Calculations on MgRh2Zn6 (space group C2/m, No. 12) with r2SCAN meta-GGA yield a 450 nm reflectance of 50 %, a 550 nm reflectance of 54 %, a 633 nm reflectance of 57 % and a 650 nm reflectance of 59 %.
Calculations on Ti5Ge2Sb (space group I4/mcm, No. 140) with r2SCAN meta-GGA yield a 450 nm reflectance of 45 %, a 550 nm reflectance of 48 %, a 633 nm reflectance of 49 % and a 650 nm reflectance of 48 %.
Calculations on Sc2HfRh5B2 (space group P4/mbm) with r2SCAN meta-GGA yield a 450 nm reflectance of 42 %, a 550 nm reflectance of 43 %, a 633 nm reflectance of 47 % and a 650 nm reflectance of 48 %.
With r2SCAN+rVV10, we obtain for Ca5Ag2Bi5 (space group C2/m, No. 12) a 450 nm reflectance of 51 %, a 550 nm reflectance of 48 %, a 633 nm reflectance of 49 % and a 650 nm reflectance of 48 %.
With r2SCAN meta-GGA, we obtain for TiAuZn2 (space group F-43m, No. 216) a 450 nm reflectance of 36 %, a 550 nm reflectance of 42 %, a 633 nm reflectance of 49 % and a 650 nm reflectance of 50 %.
With r2SCAN meta-GGA, we obtain for Zr6P5 (space group C2/m, No. 12) a 450 nm reflectance of 42 %, a 550 nm reflectance of 55 %, a 633 nm reflectance of 58 % and a 650 nm reflectance of 59 %.
Calculations on Hf3Zn2Ga2 (space group Immm, No. 71) with r2SCAN meta-GGA yield a 450 nm reflectance of 43 %, a 550 nm reflectance of 44 %, a 633 nm reflectance of 47 % and a 650 nm reflectance of 48 %.
With r2SCAN meta-GGA, we obtain for Cu3Al (space group R-3m, No. 166) a 450 nm reflectance of 42 %, a 550 nm reflectance of 49 %, a 633 nm reflectance of 77 % and a 650 nm reflectance of 81 %.
Calculations on Zr2Ag2GeSiAs2 (space group P-4m2, No. 115) with r2SCAN meta-GGA yield a 450 nm reflectance of 46 %, a 550 nm reflectance of 48 %, a 633 nm reflectance of 49 % and a 650 nm reflectance of 49 %.
Calculations on ZrIr4Zn2Sn (space group P4/mmm) with r2SCAN meta-GGA yield a 450 nm reflectance of 53 %, a 550 nm reflectance of 50 %, a 633 nm reflectance of 52 % and a 650 nm reflectance of 52 %.
Calculations on AuInGa3 (space group P21/m, No. 11) with r2SCAN meta-GGA yield a 450 nm reflectance of 80 %, a 550 nm reflectance of 81 %, a 633 nm reflectance of 81 % and a 650 nm reflectance of 81 %.
Calculations on Sr2Pd4AuAs3 (space group P-4m2) with r2SCAN meta-GGA yield a 450 nm reflectance of 40 %, a 550 nm reflectance of 49 %, a 633 nm reflectance of 51 % and a 650 nm reflectance of 51 %.
Calculations on La2Rh3Si5 (space group Ibam, No. 72) with r2SCAN meta-GGA yield a 450 nm reflectance of 43 %, a 550 nm reflectance of 41 %, a 633 nm reflectance of 43 % and a 650 nm reflectance of 44 %.
Calculations on Sr4MgAg3 (space group Pmm2, No. 25) with r2SCAN meta-GGA yield a 450 nm reflectance of 64 %, a 550 nm reflectance of 66 %, a 633 nm reflectance of 71 % and a 650 nm reflectance of 72 %.
With r2SCAN meta-GGA, we obtain for Sr3Al2Ge2 (space group C2/m, No. 12) a 450 nm reflectance of 43 %, a 550 nm reflectance of 42 %, a 633 nm reflectance of 41 % and a 650 nm reflectance of 41 %.
With r2SCAN meta-GGA, we obtain for CaMgPtGa2 (space group Imm2) a 450 nm reflectance of 54 %, a 550 nm reflectance of 62 %, a 633 nm reflectance of 64 % and a 650 nm reflectance of 63 %.
With r2SCAN meta-GGA, we obtain for Gd3Rh2Ag (space group P4/mmm) a 450 nm reflectance of 42 %, a 550 nm reflectance of 45 %, a 633 nm reflectance of 51 % and a 650 nm reflectance of 52 %.
With r2SCAN meta-GGA, we obtain for Sr2Al3Ge4 (space group Cmce, No. 64) a 450 nm reflectance of 59 %, a 550 nm reflectance of 61 %, a 633 nm reflectance of 61 % and a 650 nm reflectance of 60 %.
With r2SCAN meta-GGA, we obtain for Nb5Mo3 (space group P4/mmm, No. 123) a 450 nm reflectance of 59 %, a 550 nm reflectance of 59 %, a 633 nm reflectance of 61 % and a 650 nm reflectance of 61 %.
With r2SCAN meta-GGA, we obtain for MgAu6Sn (space group P4/mmm, No. 123) a 450 nm reflectance of 62 %, a 550 nm reflectance of 70 %, a 633 nm reflectance of 76 % and a 650 nm reflectance of 75 %.
With r2SCAN meta-GGA, we obtain for Ba2Ag2In3 (space group C2/m) a 450 nm reflectance of 52 %, a 550 nm reflectance of 55 %, a 633 nm reflectance of 56 % and a 650 nm reflectance of 57 %.
Calculations on Mn2ZrAl (space group Fm-3m) with r2SCAN meta-GGA yield a 450 nm reflectance of 40 %, a 550 nm reflectance of 45 %, a 633 nm reflectance of 58 % and a 650 nm reflectance of 60 %.
Calculations on cubic perovskite RbYbF3 with r2SCAN meta-GGA yield a 450 nm reflectance of 8 %, a 550 nm reflectance of 4 %, a 633 nm reflectance of 3 % and a 650 nm reflectance of 3 %.
Calculations on CaScTe2 (space group R-3m, No. 166) with r2SCAN+rVV10 yield a 450 nm reflectance of 24 %, a 550 nm reflectance of 19 %, a 633 nm reflectance of 16 % and a 650 nm reflectance of 16 %.